## Cs2AuCl (Cmcm), (001) biaxial strain, ε_∥ = +2.4%, ε_⊥ = 0
HSE06 hybrid DFT results
computed direct band gap: 0.956 eV
E(ε) − E(0): 3.887 meV atom⁻¹
average in-plane normal stress (+ tensile, − compressive): 0.559 GPa

## Ca2SnSe2S (Imm2), (001) biaxial strain, ε_∥ = +2.25%, ε_⊥ = 0
HSE06 hybrid DFT results
computed direct band gap: 1.919 eV

## Sr2HgP2 (I4/mmm)
r2SCAN meta-GGA results
computed direct band gap: 1.307 eV

## zinc-blende ZnSe, +2.25% uniaxial strain parallel to [110]
HSE06 hybrid DFT results
computed direct band gap: 2.321 eV
experiment: unstrained ZnSe (zincblende, F-43m): band gap 2.7 eV (298 K)

## Ca4ZnO5 (I4)
HISS results
computed direct band gap: 5.996 eV
Hill shear modulus: 73.69 GPa
Young's modulus (Voigt–Reuss–Hill average): 183.8 GPa
elastic stiffness c11: 227.7 GPa
elastic stiffness c12: 94.37 GPa
elastic stiffness c13: 66.11 GPa

## MgCd2Zn2S5 (Imm2), (001) biaxial strain, ε_∥ = +1%, ε_⊥ = 0
r2SCAN meta-GGA results
computed direct band gap: 2.132 eV

## HgZnSi2P4 (I-4)
HSE06 hybrid DFT results
computed direct band gap: 2.266 eV

## S (Cmcm), under 2 GPa
r2SCAN+D3(BJ) results
computed direct band gap: 1.176 eV

## Sn3GeO8 (Pmmm)
GW (G0W0@r2SCAN) results
computed direct band gap: 2.890 eV

## Bi2As2STe5 (R3m)
r2SCAN+rVV10 results
computed direct band gap: 0.561 eV

## BiGaF6 (R-3), -0.5% biaxial strain in the (11-20) plane
r2SCAN meta-GGA results
computed direct band gap: 5.681 eV

## Cs4ZnP2 (R-3m), +0.8% biaxial strain parallel to (0001)
mTASK results
computed direct band gap: 3.559 eV

## MgCu2GeSe4 (I-42m), +1.5% uniaxial strain parallel to [001]
revPBE0 results
computed direct band gap: 1.878 eV

## ZnBe4S2Se3 (Imm2)
PBE0-1/3 results
computed direct band gap: 4.654 eV

## TlAlS2 (C2/c)
DD-RSH-CAM results
computed direct band gap: 2.910 eV

## half-Heusler HfRhAs (F-43m)
HSE06 hybrid DFT results
computed direct band gap: 1.048 eV